Calculated properties

Within DFT (r2SCAN), the (100) surface of Sc2PtGe in P21/m is found to have an E_surf of 1.15 J/m².